DFT results

DFT-PBEsol gives RbNaHg2Br6 in R-3 a lowest optical phonon at the zone centre (negative if imaginary) of 30.26 cm⁻¹. PBEsol+DMFT predicts that O3TiV in P21/m has a largest lasting moment of a d shell in the paramagnet of 0.681 μB, a largest instantaneous moment of a d shell of 1.813 μB and a mass enhancement of the quasiparticles of 2.184. DFT-HSE06 gives AlCu2Sc in Fm-3m a density of states within about 0.2 eV of the Fermi level of 0.264 states/eV per atom and a mean Fermi velocity of 7.679 10⁵ m/s. DFT-HSE06 gives Ni5U in F-43m a calculated band gap of 0.0 eV. optPBE-vdW predicts that Co2Ge2Lu in I4/mmm has a density of states within about 0.4 eV of the Fermi level of 0.700 states/eV per atom. DFT-r2SCAN gives a Ra_Cs center in cubic CsK2Sb (1/8 substitution) a calculated widest gap near the Fermi level of 1.370 eV and a calculated gap between filled and empty levels of 0.000 eV. In experiments on CsK2Sb (cubic, AlCu2Mn type, Fm-3m), the band gap is 1.0 eV (p-type). DFT-r2SCAN gives a P_O center (next to 1 Nb and 2 V) in NbO4V in I-4m2 (1/20 substitution) a lattice constant c of 9.612 Å, a mean distance from the doped site to its 3 nearest neighbours of 2.218 Å and a change in volume per atom of 1.157 %. DFT-HSE06 predicts that the (010) surface of Ga3Al2P4Sb in Cm (3.9 Å film) has an electron affinity of 3.5 eV.